First-principles data

Crystal; Space group; Case; Method; Remark; Transition level above valence band (+1/0) [eV]; Transition level below conduction band (+1/0) [eV]
TbBi2O4Br; P4/mmm; fluorine-for-oxygen substitution (FO); HSE06; 4f levels left out; 2.27; 0.00